First-principles data

single Ir adatom at a type-A step edge (square microfacet) of Ag(111) by transition-state theory on PBEsol with r2SCAN+rVV10's prefactor (remark: the same calculation in r2SCAN+rVV10 missed its lab check on barriers; the adatom is metastable, as it's lower once it enters or rearranges the surface) -> adatom jump rate per path on the terrace at 25 °C 6.1e+09 s⁻¹, adatom jump rate per path on the terrace at 100 °C 1.8e+10 s⁻¹, adatom jump rate per path on the terrace at 250 °C 6.3e+10 s⁻¹